DFT results

LaFe2AlO6 (Imm2), (100) surface, 8.4 Å film by HSE03 => ionization potential 6.58 eV
AuSbSn (F-43m, #216), neutral Au self-interstitial (Au_i), 24-atom supercell by HSE12s => density of states within about 0.4 eV of the Fermi level 0.309 states/eV per atom
PtN2 (Pa-3), Cd substituting for Pt, 1 in 16 by r2SCAN => lattice constant a 4.846 Å, mean distance from the doped site to its 6 nearest neighbours 2.207 Å, change in volume per atom 1.611 %
L21 AlCo2Fe, Zn substitutional on Fe (ZnFe), 1/8 substitution by PBEsol+DMFT => largest lasting moment of a d shell in the paramagnet 2.569 μB, largest instantaneous moment of a d shell 2.782 μB
InBi (indium monobismuthide) (P4/nmm, #129), P substitutional on In (PIn), 1/16 substitution by r2SCAN (remark: doubtful: it includes the strain energy of another functional's geometry) => substitution energy 0.84 eV
Mo2STe5W (Cm, #8) by r2SCAN+rVV10 => hole mass (harmonic mean over directions) 1.272 m_e
AgZn2Zr3 (P4/mmm, #123), Hf substitutional on Zr (HfZr) (13-fold site), 1/12 substitution by PBEsol => density of states within about 0.4 eV of the Fermi level 0.878 states/eV per atom
SnO (stannous oxide) (Pca2_1, #29), Cu substitutional on Sn (CuSn), 1/16 substitution by DD-PBE0 (remark: doubtful) => calculated widest gap near the Fermi level 1.375 eV [experiment: undoped SnO (P4/nmm): band gap 0.7 eV]
CuS2SeY4 (P2/m, #10), Cl substitutional on Se (ClSe), 1/4 substitution by PBEsol => density of states within about 0.4 eV of the Fermi level 0.521 states/eV per atom
SrNi2In2 (C2/m) by HISS => calculated band gap 0.00 eV
Cs3NaTe4 (Immm), (100) surface, 8.6 Å film by r2SCAN => surface energy 0.23 J/m2
SrCaGa4O8 (Imm2), neutral O vacancy (site 2 of 3), 28-atom cell by r2SCAN+D3(BJ)-ATM => calculated widest gap near the Fermi level 3.238 eV, calculated gap between filled and empty levels 3.238 eV
NaGaTe2 (I-42d), Bi substituting for Te, 1 in 16 by SOGGA (remark: doubtful: it relaxed to a cell whose proportions differ from the given one's by over 8%) => net spin moment of the cell 0.749 μB, largest spin moment on one atom 0.265 μB
(100)-oriented Al2Ga3Sb5 surface (C2, #5), 19.4-Å-thick slab by PBEsol => mean distance to the nearest neighbour 2.661 Å, distance between the film's outermost nuclei 18.25 Å, shortest distance between two atoms 2.623 Å
LaTaO4 (Cmc21), (110) surface, 11.4 Å film by PBEsol => calculated smallest direct gap 3.979 eV
AgAlSe4Si (I-4, #82) by DD-r2SCANH => calculated band gap 3.17 eV